Calculated properties

PBE predicts that an atomically thin sheet of InSb3SeS2Te3 has an energy of mixing from InSb3Se3Te3 and InSb3S3Te3 as such sheets of -0.038 meV/atom.